Calculated properties

At the r2SCAN+rVV10 level, the reaction RuO4 → RuO4* (between the inhibitors) at a full inhibitor layer of ethanethiol (bound by EtSH → C2H5S* + ½ H2; 6.3 per nm²) on clean (0001) facet of Ru (1.57 nm² cell) (remark: not checked against measurements; the inhibitors move aside, over an unknown barrier) shows an E(adsorbed products) − E(separated reactants) of -2.57 eV.
According to rev-vdW-DF2//r2SCAN+rVV10, the reaction aniline → C6H6N* + H* (by C-H scission, on the surface's metal atoms) on Mo(110), with half a layer of O in threefold hollows (2×1) (1.12 nm² cell) (remark: not checked against measurements) has an adsorbed-product state energy with respect to the isolated reactants (with annealing of the surface) of -0.96 eV.
At the HSE06-D3(BJ)//r2SCAN+rVV10 level, the reaction AsH2C(CH3)3(g) → AsHC(CH3)3* + H* (dissociative adsorption) at the two atoms of the upper terrace's last dimer (bare Si and bare Si) on clean stepped Si(001)-2×1 with rebonded SB steps (4.73 nm² cell) (remark: not checked against measurements; a bare dimer is flat rather than buckled in some state; a structure isn't fully relaxed; the steps were kept buckled, though a level form with spins is lower in some methods) shows a reaction energy ΔE, separated reactants → product of -2.66 eV.
At the r2SCAN+rVV10//rev-vdW-DF2 level, the elementary step Rh(CH2CHCH2)(CO)2* + O* → Rh(CO)2* + CH2CHCH2O* on Rh(111) (remark: this method puts whole depositions too far uphill; the slab's lower magnetic state isn't used) shows a ΔEr (each adsorbed species calculated separately) of 0.47 eV.
At the r2SCAN+rVV10//rev-vdW-DF2 level, Ta(CO)4* → Ta(CO)3* + CO* on Al-terminated Al3Ta(110) (remark: this method puts whole depositions too far uphill) shows a ΔEr (each adsorbed species calculated separately) of 0.28 eV.
According to r2SCAN+rVV10, the reaction Hf-O-H* + TiCl4 → Hf-O-TiCl3* + HCl (next cycle's ligand exchange; following O-H* + HfCl4 → O-HfCl3* + HCl and then O-HfCl3* + H2O → O-HfCl2(OH)* + HCl and then O-HfCl2(OH)* + H2O → O-HfCl(OH)2* + HCl and then O-HfCl(OH)2* + H2O → O-Hf(OH)3* + HCl; the grafted Hf is bonded to one O and one OH of the surface) on SiO2(101) surface (α-cristobalite) bearing 4.9 OH/nm² as single silanols (1.63 nm² cell) (remark: not checked against measurements; other bonds change too) has a reaction energy after desorption of the gaseous product, relative to the separated reactants of -0.26 eV, a reaction energy excluding product desorption (separated reactants to adsorbed products) of -0.56 eV and an E_des (product) of 0.30 eV.
According to r2SCAN+rVV10//rev-vdW-DF2, CHCO(ads) → CHC(ads) + O(ads) on the W(110) surface (remark: not checked against measurements) has a ΔEr (each adsorbed species calculated separately) of -2.32 eV.
According to optB88-vdW//r2SCAN+rVV10, the reaction [C4H10O3Si]H* + HfCl4 → [C4H10O3Si]HfCl3* + HCl at a full inhibitor layer of butyltrihydroxysilane (bound by Si(nBu)(OH)3 + NH2* → SiC4H11O3* + NH3; 3.4 per nm²), less one molecule per cell, on amorphous Si3N4 film surface with NH2 and NH site densities of 4.3 and 4.3 nm⁻², respectively (1.16 nm² cell) (remark: not checked against measurements; its edge-sharing tetrahedra may be unusually reactive; one patch of a glass that a learned potential made; the reference layer relaxed to a lower form; the slab has a lower form) has an E(adsorbed products) − E(separated reactants) of -0.98 eV and an overall energy change of reaction from isolated reactants to isolated products of -0.59 eV.